Cs2CaMgBi2 intermetallic (space group P-4m2, No. 115) by HSE06 -> mean atomic volume 42.2 Å³ per atom
Mo3As2P (space group R32) by MS0 -> mean atomic volume 15.3 Å³ per atom
Sc2Fe3Cu intermetallic (space group P63/mmc, No. 194) by HSE06 -> N(E) within ~0.4 eV of E_F 0.515 states/eV per atom, spin polarisation of the electronic states near the Fermi level -33.03 %, maximum local spin moment 2.973 μ_B
SrGa5 intermetallic (space group P6/mmm, No. 191) by PET-OMAD-S (machine-learned potential) (remark: without LO-TO splitting) -> highest optical phonon frequency at Γ 169 1/cm
La2NiAl4Ge2 (lanthanum nickel aluminum germanide) (space group I4/mmm, No. 139) by optPBE-vdW -> N(E) within ~0.4 eV of E_F 0.471 states/eV per atom
CoPt2Cu intermetallic (space group P4/mmm, No. 123), (1 1 0) slab, 3.8 Å thick by LDA -> N(E) within ~0.2 eV of E_F 1.258 states/eV per atom, spin polarisation of the electronic states near the Fermi level -55.84 %, maximum local spin moment 2.053 μ_B
IrPdNi2Si2 (space group P4mm), Bi substituting for Si (next to 1 Ir, 4 Ni and 4 Pd), 1 in 8 by vdW-DF-cx -> N(E) within ~0.4 eV of E_F 0.372 states/eV per atom
InYAl2N4 (indium yttrium aluminum nitride) (space group P3m1, No. 156), oxygen substituting for nitrogen (next to 3 In and 1 Y), 6.25% O-doped, at a (0001) biaxial strain of +3% (ordered structure's axes) by PBEsol -> calculated widest DOS gap near the Fermi level E_F 1.005 eV, calculated HOMO-LUMO energy gap ΔE_HL 0.000 eV
ScInGa2O6 (space group Imm2) by HSE06 -> mixing energy relative to InGaO3 and ScGaO3 in the P63/mmc structure 14.03 meV atom⁻¹
(0 0 1)-oriented manganese surface (space group Cmcm, No. 63), 13.1 Å thick by r2SCAN (remark: doubtful) -> N(E) within ~0.2 eV of E_F 1.285 states/eV per atom
SrNi2Ge (strontium nickel germanide) (space group R-3m, No. 166), (10-10) slab, 9.4 Å thick by HSE06 -> electron work function 3.36 eV
VAlO3 (vanadium aluminum oxide) (space group P21/m, No. 11) by LDA (remark: not the ground state; doubtful: it includes the strain energy of another functional's geometry) -> heat of formation -2.76 eV per atom
SrLa5In6 (space group Immm), (100) surface, 8.3 Å film by HSE06 (remark: doubtful: it includes the strain energy of another functional's geometry) -> surface energy σ 0.81 J/m²
MoPt4Ni3 intermetallic (space group C2/m, No. 12) by vdW-DF2 -> N(E) within ~0.4 eV of E_F 1.402 states/eV per atom, maximum local spin moment 0.000 μ_B
Cs2Cd2SPo2 (space group C2/m), (010) surface, 4.7 Å film by r2SCAN+rVV10 -> CBM depth below vacuum 2.57 eV
BaBi3 (space group Pm-3m), (111) surface, 5.8 Å film by HISS -> calculated VBM–CBM gap 0.00 eV
Sn4Ge4SeTe7 (space group P1, No. 1), neutral tin antisite on the tellurium site (site 6 of 7), 32-site supercell, all Δμ = 0 relative to the elemental phases by HSE06 (remark: doubtful: it includes the strain energy of another functional's geometry) -> formation energy 1.73 eV
(1 1 0)-oriented Ti8N3O2 surface (space group C2/m, No. 12), 10.1 Å thick by MACE-MPA-0 (machine-learned potential) -> surface energy σ 1.86 J/m²
cadmium metaniobate (space group P-31m, No. 162) by HSE06 -> calculated VBM–CBM gap 4.44 eV
Nb4Mo3Ru7 (space group P2/m), W substituting for Mo (8-fold site), 1 in 6 by PBEsol -> energy of substitution -0.18 eV
ScTi2Ir9 intermetallic (space group P4/mmm, No. 123), neutral iridium vacancy (site 1 of 4), supercell of 48 atoms by HSE06 -> N(E) within ~0.4 eV of E_F 0.626 states/eV per atom
niobium diselenide (space group Cm, No. 8), arsenic substituting for selenium (site 2 of 2), 1/24 substitution by BEEF-vdW (remark: doubtful: it includes the strain energy of another functional's geometry) -> energy of substitution 1.45 eV
Ce2Si7 (space group Cmmm), (110) surface, 5.7 Å film by r2SCAN -> mean distance to the closest neighbouring atom 2.574 Å, z_max − z_min of the slab's atomic positions 4.683 Å, shortest interatomic distance d_min 2.345 Å
Pd2Au2Al (space group I4/mmm), (101) surface, 8.6 Å film by PBEsol -> N(E) within ~0.2 eV of E_F 0.361 states/eV per atom
ZrNbGa (space group P4/nmm), neutral Ga-on-Zr antisite, 24-atom cell, from the pure elements by r2SCAN -> formation energy 2.02 eV
Y6SiAs2Se3 (space group C2/m, No. 12), neutral selenium vacancy (site 2 of 2), 36-site supercell, all Δμ = 0 relative to the elemental phases by LDA (remark: doubtful: it includes the strain energy of another functional's geometry) -> formation energy 4.66 eV
Zn2Si (zinc silicide) (space group Fm-3m, No. 225) by TM -> N(E) within ~0.4 eV of E_F 0.245 states/eV per atom
BaMgZr2O6 (space group I-42m) by HSE06 -> calculated VBM–CBM gap 5.33 eV
ZrSn3S7Te (space group P3m1, No. 156), neutral tellurium antisite on the tin site (site 3 of 3), supercell of 36 atoms by HSEsol -> N(E) within ~0.4 eV of E_F 0.144 states/eV per atom
Hf2Ir2Co2InAl (space group P-4m2, No. 115), nickel substituting for cobalt, 1/8 substitution by PET-OMat-S (machine-learned potential) -> energy of substitution -0.11 eV
LaYAuZn (space group F-43m), neutral La-on-Au antisite, 32-atom cell, from the pure elements by PBEsol -> formation energy 2.16 eV
YZn2Ga intermetallic (space group P63/mmc, No. 194) by PBEsol -> K_0 81 GPa